Computed values

With PBEsol, we obtain for Mn segregated at the fcc Ir Σ5 (310)[001] symmetric tilt GB (substitutional at Ir site, 4.28 solute atoms/nm²) (remark: the solute changed the boundary's structure) a Mn impurity moment of 3.57 μ_B.